With r2SCAN, we obtain for Pd (space group Fm-3m) (+2.25% biaxial strain in the (001) plane) a basal-plane ρλ of 4.399 10⁻¹⁶ Ω m², a (ρλ)_c of 4.455 10⁻¹⁶ Ω m², a total energy per atom referenced to zero strain of 4.343 meV/atom and a direction-averaged in-plane stress σip (positive for tension) of 1.743 GPa. Calculations on Ge2Si (space group #141) with PBE yield a computed direct band gap of 0.549 eV. Experiment gives unstrained TiN (Fm-3m) a plasma energy of 7 eV. With PBEsol, we obtain for rock salt TiN (+1.6% uniaxial strain parallel to [111]) a DOS within ~0.2 eV of EF of 0.406 states/eV per atom, a ⟨vF⟩ of 7.252 10⁵ m/s, an intraband plasma frequency ωp (isotropic average) of 7.838 eV, a basal-plane Drude plasma energy ħω_p of 7.916 eV, a free-carrier plasma energy in the c direction of 7.680 eV and an orientationally averaged ρλ figure of merit of 6.003 10⁻¹⁶ Ω m². Calculations on L10 TiGa with PBEsol yield an electrical resistivity at 300 K of 16 μΩ-cm.